DFT results

PET-OMat-S (machine-learned potential) run on Y2TiNbSi2 (P-4m2) finished: elastic constant C44 = 54.08 GPa, νH = 0.301
PET-MAD-S 1.6 (machine-learned potential) run on Mg3VRh4 (R-3m) finished: elastic constant C44 = 77.61 GPa, νH = 0.268, longitudinal wave speed cL in a polycrystal = 5.605 km/s, shear sound speed (polycrystalline) = 3.157 km/s, Debye temperature derived from elastic moduli = 431.1 K
PET-OMat-S (machine-learned potential) run on Sr2Cu3Sn (R-3m) finished: elastic constant C44 = 16.77 GPa, νH = 0.326, longitudinal wave speed cL in a polycrystal = 3.569 km/s, shear sound speed (polycrystalline) = 1.812 km/s, Debye temperature derived from elastic moduli = 215.8 K
PET-OMAD-S (machine-learned potential) run on Au5In (P4/mmm) finished: elastic constant C44 = 20.43 GPa, νH = 0.447
MACE-MPA-0 (machine-learned potential) run on LaPdIn3 (I4mm) finished: elastic constant C44 = 23.85 GPa, νH = 0.378, longitudinal wave speed cL in a polycrystal = 3.317 km/s, shear sound speed (polycrystalline) = 1.468 km/s, Debye temperature derived from elastic moduli = 167.9 K
MACE-MPA-0 (machine-learned potential) run on CaAg4P2 (R-3m) finished: elastic constant C44 = 21.15 GPa, νH = 0.370, longitudinal wave speed cL in a polycrystal = 3.678 km/s, shear sound speed (polycrystalline) = 1.671 km/s, Debye temperature derived from elastic moduli = 209.8 K
PET-OMat-S (machine-learned potential) run on Sr3Co2O6 (I4/mmm) finished: elastic constant C44 = 49.48 GPa, νH = 0.282, longitudinal wave speed cL in a polycrystal = 5.177 km/s, shear sound speed (polycrystalline) = 2.853 km/s, Debye temperature derived from elastic moduli = 394.2 K
HSE06 hybrid DFT run on ScNiSn (F-43m) finished: elastic constant C44 = 32.58 GPa, νH = 0.321, longitudinal wave speed cL in a polycrystal = 4.987 km/s, shear sound speed (polycrystalline) = 2.562 km/s, Debye temperature derived from elastic moduli = 319.0 K